First-principles data

We ran HSE03+SOC on the cubic RhNiAl2(110) surface in Fm-3m, No. 225 (12.4 Å thick) and found that its work function is 4.90 eV.
When the tetragonal BaFeSi3(100) surface in I4mm, No. 107 (6.4 Å thick) is calculated with HISS (remark: doubtful), the work function is 3.31 eV.
We ran rev-vdW-DF2 on the monoclinic TaV2N(010) surface in C2/m, No. 12 (8.7 Å thick) and found that its work function is 4.60 eV.
When the tetragonal SrCo2Sb2(101) surface in I4/mmm, No. 139 (4.0 Å thick) is calculated with DFT (PBEsol), the work function is 4.29 eV.
When the (0001) surface of Ca2RuZn6 in P-3m1 (11.6 Å film) is calculated with HISS, the work function is 3.70 eV.
We ran HSE06 hybrid DFT on the (001) surface of Ti8ZnSb2 in C2/m (19.1 Å film) and found that its work function is 3.82 eV.
When the monoclinic Pt4Ni5(110) surface in C2/m, No. 12 (13.3 Å thick) is calculated with DFT (PBEsol), the work function is 5.29 eV.
We ran r²SCAN+D4 on the orthorhombic Au3Al2(100) surface in Pnma, No. 62 (6.0 Å thick) and found that its work function is 4.40 eV.